crystal  space group  theory  electron effective mass [m0]
Nd2B6O10(OH)4·H2O  C2/c  r²SCAN+rVV10  4.00
Li3NpBr8  C2/m  r²SCAN+rVV10  6.80
TeSe3O9  Cc  DFT (r2SCAN)  3.10
Ba2ScAlTe5  Cmc2_1  r²SCAN+rVV10  0.56